KTlPb2Cl6 (R3) by DFT-HSE06 → ΔE_f -1.39 eV per atom